First-principles data

- a free-standing (010) film of 6 cation layers cut from polar orthorhombic (Pca21) HfO2, polar axis c, at +1.5% biaxial strain, bare: r2SCAN on r2SCAN+rVV10 geometries (remark: not checked against measurements; it may have no barrier to the lower form; only metastable) specific surface energy (mean of both faces, relative to the equally strained crystal) 2.00 J m-2, energy relative to the unstrained bulk monoclinic (P21/c) phase 637.9 meV per cation, size of the vacuum-level shift from one face to the other 0.00 eV
- free-standing cubic (P-43m) ZrO2(111) slab with 8 cation layers, bare, held to its symmetry: r2SCAN on r2SCAN+rVV10 geometries (remark: not checked against measurements; keeps its phase only while its symmetry is held) specific surface energy (mean of both faces) 1.16 J m-2, ΔE vs. bulk monoclinic (P21/c) 316.7 meV per cation, size of the vacuum-level shift from one face to the other 0.08 eV